crystal; symmetry; case; theory; remark; result
hydroxylated α-cristobalite SiO2(101) (single silanols, 4.9 OH/nm²); -; "N atom (in C4H13MoN2; bonded to 2 C and Mo; N-C 1.46 Å, N-Mo 1.90 Å) of the adsorbed product of the step O-Mo(NMe2)3* → O-MoH(NMe2)2* + MeN=CH2 (earlier: Mo(NMe2)4 binds at O-H and loses NMe2 as HNMe2), adsorbed at a surface density of 0.61 × 10¹⁴ per cm²"; r²SCAN ΔSCF on r²SCAN+rVV10 geometries; "not checked against measurements; not fully relaxed in its magnetic state; the product may have lower forms"; "core-level N 1s binding-energy shift (relative to N bonded to 2 C and Mo in gaseous Mo(NMe2)4) 1.05 eV; initial-state part of the N 1s shift (relative to N bonded to 2 C and Mo in gaseous Mo(NMe2)4) 1.66 eV; final-state (screening) part of the N 1s shift (relative to N bonded to 2 C and Mo in gaseous Mo(NMe2)4) -0.61 eV"
beta-Si3N4; P63/m; Sb on Si's site, charge -1, atom: N with 2 Si at 1.62 Å, 1.8 Å from the defect; r²SCAN ΔSCF; such values missed their lab check; "core-level N 1s binding-energy shift (relative to the same site in the perfect crystal) -3.06 eV; core-level N 1s binding-energy shift (relative to the mean over N's sites in the perfect crystal) -3.36 eV; initial-state part of the N 1s shift (relative to the same site in the perfect crystal) -2.89 eV; final-state (screening) part of the N 1s shift (relative to the same site in the perfect crystal) -0.17 eV"